Calculated properties

crystal; space group; system; functional; remark; highest phonon wavenumber at q = 0 (without LO–TO splitting) [cm-1]
BaSrS2O8; R-3; on the lattice of BaSrSe2O8; r²SCAN; without LO-TO splitting; 1156